{"compound": "Mg2Ge0.486Si0.514", "space_group": "No. 225", "system": "substitutionally disordered alloy", "method": "r²SCAN", "average first-neighbour Mg–Ge interatomic distance [Å]": 2.75, "average first-neighbour Mg–Si interatomic distance [Å]": 2.75}
{"compound": "ordered In1.5Ga0.5O3", "space_group": "No. 148", "system": "substitutional Si on the Ga site (Si_Ga), 3a (0, 0, 0)", "method": "r2SCAN with HSE06 band edges", "(+/0) CTL above the VBM [eV]": 2.97, "donor ionization energy (+/0) [eV]": 0.02}
{"compound": "AuAsO4", "space_group": "No. 15", "method": "r²SCAN", "As–O nearest-neighbor distance [Å]": 1.70, "Au–O nearest-neighbor distance [Å]": 1.98}
{"compound": "AgMg2GaS4", "space_group": "No. 121", "system": "(101) slab, half a layer of Ag termination above S", "method": "r²SCAN", "position of filled surface states above the valence band edge [eV]": 0.35, "mean of the two principal surface stresses (tension positive) [N/m]": -0.2}
{"compound": "Hf2N2Se", "space_group": "No. 194", "system": "substitutional C on the N site (C_N)", "method": "HSE06", "acceptor ionization energy (0/-) [eV]": 0.18, "(0/-) CTL below the CBM [eV]": 1.29}
{"compound": "Cd2SnSiAs4", "space_group": "No. 82", "system": "substitutional Al on the Si site (Al_Si), growth conditions most conducive to defect formation", "method": "r2SCAN+rVV10 with HSE06 band edges", "energy of defect formation with the Fermi level at the gap centre [eV]": 0.29}
{"compound": "α-Bi2O2(SeO3)", "system": "substitutional La on the Bi site (La_Bi), position 8d, fractional coordinates 0.11, 0.09, 0.47, growth limit with the lowest E_form for this defect", "method": "r2SCAN+rVV10 with HSE06 band edges", "remark": "Its formation energy is below zero at every Fermi level, so either the crystal takes up this defect in bulk, or a competing phase that would limit it isn't listed", "energy of defect formation with the Fermi level at the gap centre [eV]": -0.12}
{"compound": "BaNd2Mn2O7", "space_group": "No. 139", "system": "(Ba_Nd + Nd_Ba) defect complex, charge: 0", "method": "r2SCAN+U", "formation energy of a close antisite pair [eV]": 0.96}
{"compound": "lanthanum zinc pentaborate", "space_group": "No. 14", "system": "(001) slab, BO (out of BO2) termination above O (out of BO2) and B", "method": "r²SCAN", "position of filled surface states above the valence band edge [eV]": 0.42, "energy of the lowest unoccupied surface state below the CBM [eV]": 0.28, "mean of the two principal surface stresses (tension positive) [N/m]": 1.1}
{"compound": "Sr5Mn5O13", "space_group": "No. 83", "system": "neutral vacant Sr site (Vac_Sr), 1a site (0, 0, 0), Sr-rich conditions", "method": "r2SCAN+U", "E_f [eV]": 8.09}
{"compound": "K3Al2As3", "space_group": "No. 11", "method": "r2SCAN+rVV10 with HSE06 band edges", "p-type Fermi-level pinning energy relative to the valence band maximum [eV]": -0.50, "n-type pinning energy below the conduction band minimum [eV]": 0.24}
{"compound": "Ba2TiIrO6", "space_group": "Fm-3m", "system": "(100) surface, ending in TiIrO4 over Ba2O2 and, on the other side, ending in Ba2O2 over TiIrO4", "method": "r²SCAN", "surface energy averaged over both terminations [J m-2]": 1.26, "average isotropic surface stress (positive = tensile) [N/m]": 2.7}
{"compound": "rutile tin dioxide", "system": "Ta-vacancy pair (Ta_Sn–Vac_Sn)", "method": "HSE06", "remark": "Ta_Sn–v_Sn can rearrange into a lower defect", "metastable (-/2-) CTL above the VBM [eV]": 1.68, "metastable (-/2-) CTL below the CBM [eV]": 1.16}
{"compound": "NbW5Mo4", "space_group": "No. 123", "system": "neutral vacant W site (Vac_W), Wyckoff 1d, x = 0.5, y = 0.5, z = 0.5, tungsten-rich growth conditions", "method": "r²SCAN", "E_f [eV]": 3.20}
{"compound": "Ba2MnTeO6", "space_group": "No. 225", "system": "(110) slab, 2 O termination above Ba2MnTeO2, from the bulk band edges", "method": "HSE06", "electron affinity (EA) [eV]": 3.44}
{"compound": "CaBi6V4O20", "space_group": "No. 2", "system": "substitutional La on the Ca site (La_Ca), growth conditions most conducive to defect formation", "method": "r2SCAN with HSE06 band edges", "remark": "further charges may be stable", "energy of defect formation with the Fermi level at the gap centre [eV]": -0.76}